Calculations on Mo((CH3)3CN)2(N(CH3)2)2 adsorbed on Si-terminated hexagonal MoSi2(10-11) with rev-vdW-DF2 (remark: some starts fell apart, so it may be short-lived) yield a shortest Mo–Si bond length between adsorbate and surface of 2.82 Å, a shortest Mo-Mo bond length at the adsorbate/surface interface of 3.19 Å, a shortest N–Si bond length between adsorbate and surface of 1.74 Å, a longest C–C bond in the adsorbed species of 1.55 Å, a longest intra-adsorbate Mo-N bond length of 2.40 Å and a longest intra-adsorbate C-N bond length of 1.51 Å.